Calculated properties

compound & symmetry & case & theory & remark & result & lab value \\
\hline
NaCu$_3$Ru$_2$S$_6$ & C2/m & - & AM05 & - & DOS within ~0.4 eV of E$_F$ 0.526 states/eV per atom & - \\
cubic VO & - & - & AM05 & - & DOS within ~0.4 eV of E$_F$ 0.743 states/eV per atom; largest on-site spin moment 1.646 μB & - \\
Mn$_2$CoNi & Pmmm & under an applied pressure of 8 GPa & PW91 & - & DOS within ~0.4 eV of E$_F$ 1.251 states/eV per atom; largest on-site spin moment 2.199 μB & - \\
Mn$_3$GaN & Pm$\bar{3}$m & FM state & LDA & - & DOS within ~0.4 eV of E$_F$ 0.792 states/eV per atom; spin polarization P close to the Fermi level -15.06 %; largest on-site spin moment 1.101 μB & Mn3GaN (cubic, Pm-3m): ordered moment = 2.34 μB (for Mn, 4.2 K) \\
Si$_8$Ge$_7$C & F$\bar{4}$3m & +2% (001) biaxial strain & PBEsol & - & DOS within ~0.4 eV of E$_F$ 0.110 states/eV per atom; average in-plane stress (tensile positive) 2.820 GPa & - \\
VCrSe$_2$ & C2/m & -1% (001) biaxial strain & PBE & - & DOS within ~0.4 eV of E$_F$ 0.635 states/eV per atom; largest on-site spin moment 3.409 μB; energy difference ΔE with respect to the unstrained lattice 1.136 meV per atom; average in-plane stress (tensile positive) -0.930 GPa & - \\
Cr2MoO9 & Cmmm & - & PBE & - & DOS within ~0.4 eV of E$_F$ 0.359 states/eV per atom & - \\
LiAlTaP$_3$ & Ama2 & [001]–[010] shear strain: +3% & PBEsol & - & DOS within ~0.4 eV of E$_F$ 0.295 states/eV per atom; energy difference ΔE with respect to the unstrained lattice 0.625 meV per atom; shear stress τ 0.332 GPa & - \\
Si & Pm-3m & - & AM05+SOC & doubtful & DOS within ~0.4 eV of E$_F$ 0.444 states/eV per atom & - \\
Zr$_2$Fe$_3$Ge & P6$_3$/mmc & -1.2% (0001) biaxial strain & LDA & - & DOS within ~0.4 eV of E$_F$ 0.806 states/eV per atom; spin polarization P close to the Fermi level -14.20 %; largest on-site spin moment 1.324 μB; energy difference ΔE with respect to the unstrained lattice 4.874 meV per atom; average in-plane stress (tensile positive) -4.710 GPa & - \\
TiTaC$_2$ & Fd$\bar{3}$m & - & PBEsol & - & DOS within ~0.4 eV of E$_F$ 0.292 states/eV per atom; energy difference ΔE with respect to the R$\bar{3}$m ordered configuration 0.132 meV per atom & - \\
WMo3STe7 & Pm & - & LAK & - & DOS within ~0.4 eV of E$_F$ 0.248 states/eV per atom & - \\
WMo3N2 & P-4m2 & P-4m2 order with 50% unlike pairs & rSCAN & - & DOS within ~0.4 eV of E$_F$ 0.601 states/eV per atom & - \\
WMoP2I2 & Pmc21 & at 4 GPa & LDA & - & DOS within ~0.4 eV of E$_F$ 0.578 states/eV per atom & - \\
MnTe & Cmcm & - & WC & - & DOS within ~0.4 eV of E$_F$ 0.644 states/eV per atom; largest on-site spin moment 3.733 μB & MnTe (NiAs type, P63/mmc): ordered moment = 5 μB (for Mn) \\
SnGeSe$_4$ & P$\bar{3}$m1 & - & rev-vdW-DF2 & - & DOS within ~0.4 eV of E$_F$ 0.302 states/eV per atom & - \\